DFT results

Task: estimate the r2SCAN+rVV10 result for polar orthorhombic (Pca21) HfO2 with Sr on 3.12% of the cation sites, compensating vacancies on 1.56% of the O sites and uncompensated vacancies on 1.56% of the O sites (stress-free, one quasi-random Hf31SrO62 cell, uniform polarization reversal through the tetragonal structure) (remark: this method missed its lab check; the tetragonal structure is distorted; real films switch at far lower fields).
Answer: intrinsic coercive field from the path's steepest slope (forward) 17.3 MV/cm and intrinsic coercive field from the path's steepest slope (backward) 12.9 MV/cm

Task: estimate the PBEsol on HSE06 geometries result for a complex of Al-site Ge and an Al vacancy in wurtzite aluminium nitride [P6₃mc] (charge +1, spin 3/2, about Cs symmetry, nucleus: Al with 4 N at 1.87 to 1.88 Å, 1.88 Å from the atom with the most spin, mean of 2 alike).
Answer: net spin on the atom (in its Voronoi cell) 0.003 electrons

Task: estimate the r2SCAN-D4//ωB97X-D3(BJ) result for the homogeneous gas-phase protolytic reaction between PtF₆ and HCl producing PtClF₅ and HF (remark: the same calculation in ωB97M-V missed its lab check on transition metals' reaction enthalpies; strong spin-orbit coupling is left out).
Answer: reaction enthalpy at 298 K -68.9 kJ/mol

Task: estimate the PBEsol + non-self-consistent spin-orbit coupling on rescaled r2SCAN geometries result for a freestanding 0.64 nm thick membrane with (111) surface orientation, made of tantalum(III) nitride [Fm3̄m] (conduction along [101̄] at 300 K, 5 layers of atoms, each face ending in tantalum) (remark: not checked against measurements).
Answer: ballistic conductance per width 5.69 G₀/nm, ballistic conductance per cross-sectional area 0.699 ×10¹⁵ S/m², ratio to the bulk's ballistic conductance per area 0.443 and ratio to the bulk's conductivity (at the same constant relaxation time) 0.188